Task: estimate the r2SCAN result for B$_{8}$O [Cm, #8].
Answer: Raman shift of the strongest line 1172 cm⁻¹, Raman peak area percent (strongest line) 18, absolute Raman scattering efficiency of the strongest line 170 ×10⁻⁹ per cm per sr, total Raman scattering efficiency S 950 ×10⁻⁹ per cm per sr and average electronic dielectric constant 6.35

Q: What does r2SCAN give for epsilon-VO(PO4) [Cc]?
A: The Raman shift of the strongest line is 1010 cm⁻¹, the Raman peak area percent (strongest line) is 20, the absolute Raman scattering efficiency of the strongest line is 630 ×10⁻⁹ per cm per sr, the total Raman scattering efficiency S is 3200 ×10⁻⁹ per cm per sr and the average electronic dielectric constant is 4.25.